Formula	Symmetry	System	Functional	Remark	Interstitial C–vacancy binding energy without zero-point correction (positive = attractive) [eV]	Energy released when the vacancy captures an interstitial C atom (positive if exothermic, with r²SCAN zero-point correction) [eV]
Zr	P63/mmc	C trapped at a vacancy, C next to 6 Zr	PBEsol on rescaled r²SCAN geometries	not checked against measurements; a site further from the vacancy may bind it more	-0.06	-0.05
TiAlN2	I41/amd	C trapped at a vacancy of Ti, C next to 1 N, one Al atom moved from its own site to a site of Ti, host N displaced off the lattice sites	PBEsol on rescaled r²SCAN geometries	not checked against measurements; a site further from the vacancy may bind it more; the lone vacancy reconstructs, with one Al atom moved from its own site to a site of Ti	0.08	0.08
PtAl₂	Fm3̄m	C bound to the Pt vacancy, nearest neighbors of C: 8 Al	r²SCAN+rVV10 on rescaled r²SCAN geometries	not checked against measurements; the lowest interstitial has a host atom off its site, which may take a high barrier to reach; in the undisturbed crystal it would dissolve less, bind to vacancies more strongly and perhaps move faster	2.24	2.28